We ran r2SCAN on HSE06 geometries on a defect pair of a substitutional Mg impurity at the Al site and a substitutional Li impurity at the Al site (Mg_Al–Li_Al) in AlN (charge 0, spin 3/2, about Cs symmetry, nucleus: N with 3 Al at 1.89 to 1.92 Å and 1 Li at 2.12 Å, 3.46 Å from the atom with the most spin, mean of 2 alike) and found that its e²Qq/h (¹⁴N) is 5.11 MHz and its local spin population from Voronoi analysis is 0.685 electrons.

We ran DD-PBE0 on HSE06 geometries on a defect pair of a substitutional P impurity at the N site and a substitutional F impurity at the N site (P_N–F_N) in GaN (charge +1, spin 1/2, about C1 symmetry, nucleus: N with 4 Ga at 1.92 to 1.96 Å, 3.43 Å from the atom with the most spin, mean of 2 alike) (remark: this charge is never the stable one; the sign means little, as η is near 1) and found that its e²Qq/h (¹⁴N) is 0.32 MHz.

When a defect pair of a N antisite on the B site and a B antisite on the N site (N_B–B_N) in h-BN (#194) (at the measured lattice, charge +1, spin 1/2, about Cs symmetry, nucleus: N with 1 N at 1.34 Å and 2 B at 1.38 to 1.55 Å, part of the defect, 1.34 Å from the atom with the most spin) is calculated with r2SCAN on HSE06 geometries, the e²Qq/h (¹⁴N) is -3.71 MHz and the local spin population from Voronoi analysis is 0.283 electrons.